Calculated properties

| formula | space group | system | theory | remark | result |
|---|---|---|---|---|---|
| R-Nb2O5 | C2/m | interstitial H | r²SCAN with HSE06 band edges | further charges may be stable | transition level (+/-) above E_v 3.54 eV; transition level (+/-) below E_c 0.19 eV |
| PtSe | P42/mmc | (101) surface, ending in Se over 2 Pt, from the bulk band edges | HSE06 | - | VBM depth below vacuum 6.02 eV |
| monoclinic InGaZnO4 | P2/m | fluorine on the oxygen site neighboring the fluorine interstitial, chemically ordered alloy | r2SCAN | - | donor level (+/0) above E_v -0.13 eV |
| monoclinic Ta7Mo (001) | C2/m | Mo-terminated, with Ta beneath and, on the other side, Ta-terminated, with Ta and Ta beneath | r2SCAN | - | average surface energy of the two slab faces 2.98 J m⁻²; directionally averaged mean tensile surface stress f 2.3 N/m |
| monoclinic Cu2P7 | C2/m | nitrogen on the phosphorus site, lattice site 8j, frac. coords. 0.12 0.34 0.17, grown under conditions where the defect forms most readily | r²SCAN with HSE06 band edges | - | E_f(q = 0, E_F = E_VBM) 1.54 eV; E_f(q = -1, E_F = E_VBM) 2.73 eV; E_f(q = -2, E_F = E_VBM) 4.10 eV |
| orthorhombic Zr2WO4(PO4)2 | - | terbium on the zirconium site, Δμ at the growth limit of lowest defect ΔH_f | r²SCAN with HSE06 band edges | further charges may be stable | E_form (E_F at midgap) 1.38 eV |
| monoclinic Cu2Fe2Ge4O13 | P21/m | - | r²SCAN+U | - | minimum germanium–oxygen bond distance d_min 1.71 Å; minimum copper–oxygen bond distance d_min 1.93 Å; minimum iron–oxygen bond distance d_min 1.97 Å |
| orthorhombic Al4CO4 | Cmc21 | nitrogen on the carbon site, Δμ at the growth limit of lowest defect ΔH_f | r²SCAN with HSE06 band edges | further charges may be stable | E_form (E_F at midgap) 0.13 eV |
| MgGaF5 | C2221 | F vacancy, site 8c at 0.2 0.1 1.0 | DD-RSH-CAM | further charges may be stable | donor level (+/0) above E_v 9.69 eV; donor level (+/0) below E_c 3.16 eV; acceptor level (0/-) above E_v 9.83 eV; acceptor level (0/-) below E_c 3.02 eV |
| YbRh2Ge2 | I4/mmm | (101) surface, ending in Yb over Rh | r2SCAN | - | work function φ 2.80 eV |
| B1 MgSe | - | scandium on the magnesium site | r²SCAN with HSE06 band edges | further charges may be stable | donor level (+/0) above E_v 2.15 eV; donor level (+/0) below E_c 0.51 eV |
| tetragonal YPS4 | I41/acd | chlorine on the sulfur site, at (0.09, 0.11, 0.0), Wyckoff 32g, synthesis conditions most conducive to this defect | r²SCAN with HSE06 band edges | further charges may be stable | E_f(q = +1, E_F = E_VBM) -0.47 eV; E_f(q = 0, E_F = E_VBM) 1.39 eV; E_f(q = -1, E_F = E_VBM) 3.21 eV |